HISS predicts that substitutional Rh on the Zr site (Rh_Zr) in monoclinic O2Zr (μ_tot(q = 0) = 1 μB, μ_tot(q = -1) = 0 μB) has a generalised configuration coordinate offset ΔQ between the 0 and -1 charge states of 1.27 amu^½ Å and a ΔR_max between charge states 0 and -1 of 0.11 Å.
r2SCAN+rVV10//rev-vdW-DF2 gives the reaction WH(Cp)* → W(Cp)* + H* on W(110) (remark: this method puts whole depositions too far uphill) a ΔE of reaction with adsorbates at infinite separation of 0.15 eV.
detailed balance with unit sticking on rev-vdW-DF2 predicts that CH3CHCH2 on Co/Si-terminated CoSi(100) (remark: this method missed its lab check on binding energies) has a desorption rate constant at 200 °C, log10(k/s⁻¹) of 4.0, a desorption rate constant at 300 °C, log10(k/s⁻¹) of 6.3 and a desorption rate constant at 400 °C, log10(k/s⁻¹) of 7.8.
r2SCAN ΔSCF on r2SCAN+rVV10 geometries predicts that a C atom (in C7H5O2Ru; bonded to O and Ru; one of 2 alike) of the adsorbed product of the step O-H* + RuCpEt(CO)2 → O-Ru(C5H5)(CO)2* + C2H6 on SiO2(101) (α-cristobalite, single SiOH: 4.9 nm⁻²) (surface coverage 0.61 nm⁻²) (remark: its lab check passed, but had no case like this; the product may have lower forms) has a C 1s core ionization energy (relative to the vacuum level of the surface with no adsorbate, calibrated using one experimental peak) of 293.51 eV.
PBE0-D3(BJ)/SMD//B3LYP-D4 predicts that the aqueous cleavage of the Si-N bond of Si(NH2)3-N(SiH3)2 (a cluster model of silicon nitride) by NH2OH (by its O) (3 added explicit waters, c(etchant) = 1 mol/L, along the associative path) (remark: this method missed its lab check; the change with temperature is unreliable; ωB97M-V's Si-N barriers are far below those from measured etch rates) has a log10 of the Eyring rate constant per bond (s⁻¹) at 80 °C and 1 M etchant of 1.3.
HSE06 (partly with r2SCAN force constants) + T-matrix and Boltzmann transport predicts that substitutional P on the Ga site (P_Ga) in α-Ga2O3 (R-3c, #167) (charge state +2, free-carrier scattering neglected, defect concentration 1 × 10²⁰ cm⁻³, directionally averaged) (remark: the same calculation in r2SCAN missed its lab check on dopants that give free carriers; the defect's scattering is probably a little low) has a lattice thermal conductivity κL at 200 K of 21.6 W/m-K, a lattice thermal conductivity κL at 400 K of 9.91 W/m-K and a lattice thermal conductivity κL at 600 K of 6.64 W/m-K.
LDA on PBEsol geometries predicts that randomly placed Os atoms on Al sites in Os2Al3 (I4/mmm) (6.0 per 100 lattice sites, or 10% of the Al sites, begun with parallel moments) has an average local moment magnitude of 0.01 Bohr magnetons and a highest absolute value of the atom-resolved magnetic moments mi of 0.90 Bohr magnetons.
hybrid DFT (HSE06) gives Cl on S's site beside Cl on S's site in the same plane in free-standing monolayer 2H-WS2 (remark: not checked against measurements) a pairing energy (positive = bound) for neutral defects of 0.29 eV.